orthorhombic tridymite (SiO2) (C222_1), (110)-oriented surface, 4.4 Å slab / HSE06@PBE / electron affinity 2.50 eV; vs experiment: SiO2 (phase not stated): electron affinity 0.9 eV
Sn3Si4 (Cm), V_Si⁰ (site 8 of 8), 42-atom simulation cell / PBEsol / density of states within about 0.4 eV of the Fermi energy 0.204 states/eV per atom
L12 PtFe3, (111)-oriented surface, 6.4 Å slab / PBEsol / γ_surf 2.25 J m-2
In4CdZnS8 (F-43m) / revTPSS (remark: doubtful: it includes the strain energy of another functional's geometry) / formation energy referenced to the Fd-3m phases of ZnIn2S4 and CdIn2S4 6.866 meV per atom
Zr2Si (I4/mcm), (101)-oriented surface, 10.3 Å slab / PBE / WF 3.31 eV
GeSiCSn (R3m), N substituting for C, 1 in 7 / PBEsol (remark: doubtful: it includes the strain energy of another functional's geometry) / ΔE_sub -1.05 eV
CdAg2Li (Fm-3m), (110)-oriented surface, 4.7 Å slab / revPBE+D3(BJ) (remark: doubtful) / density of states within about 0.2 eV of the Fermi energy 0.383 states/eV per atom
C40 VSi2 / PBEsol / density of states within about 0.4 eV of the Fermi energy 0.468 states/eV per atom
InTiO3 (R3c) / PBE+rVV10L / computed band gap 0.00 eV
BaFe2P2 (I4/mmm), (101) surface, 14.5 Å film / PBEsol (remark: doubtful) / mean nearest-neighbour (NN) spacing 2.381 angstrom / distance between the top and bottom atomic planes of the slab 13.27 angstrom / separation of the closest pair of atoms 2.132 angstrom
Al4P3As (R3m), (11-20) surface, 9.8 Å film / HSE06+D3(BJ) / computed band gap 1.62 eV
Al4P2NAs (Pm) / TPSS (remark: doubtful: it includes the strain energy of another functional's geometry) / formation energy referenced to the Amm2 phases of Al4P3As and Al4N3As 113.6 meV per atom
Ru2TaScSi2 (Pmn2_1) / PBE / E_f -0.76 eV per atom
TaB (Cmcm) / r2SCAN / density of states within about 0.4 eV of the Fermi energy 0.192 states/eV per atom
ZrHf3S4Te4 (Cm) / PBE+D3(BJ) / computed band gap 0.00 eV
Cu2ZnSnS4 (I-4), neutral Sn vacancy, 32-atom cell / r2SCAN / average outward relaxation of the first-neighbor shell around the defect -0.063 angstrom / largest host-atom relaxation distance 0.169 angstrom
Sn3GeSi2N8 (Pm), V_N⁰ (site 1 of 8), 28-atom cell, chemical potentials of the pure elements / PBEsol (remark: doubtful) / E_f 4.03 eV
ZrHf2S6 (C2/m), isolated sheet, 1L / HSE06@PBE / computed direct gap E_g,dir 2.276 eV
cubic ZrOS, (001)-oriented surface, 8.5 Å slab / HSE06@PBE / electron affinity 2.27 eV
half-Heusler BiNiMg / r2SCAN (remark: doubtful: it includes the strain energy of another functional's geometry) / E_f -0.20 eV per atom
W3Ge2Si4 (C2/m), (100)-oriented surface, 11.9 Å slab / PET-OMAD-S (machine-learned potential) / γ_surf 2.66 J m-2
zircon ThGeO4, La_Th, substitution level 1/6 / r2SCAN+D3(BJ) (remark: doubtful: it includes the strain energy of another functional's geometry) / ΔE_sub 4.02 eV
ZnSiN2 (P3m1), (11-20)-oriented surface, 4.6 Å slab / PBEsol / ionization potential 5.62 eV
Fe4Ni (Fmmm), (010) surface, 3.9 Å film / PBEsol / magnetic moment per atom 2.26 μ_B/atom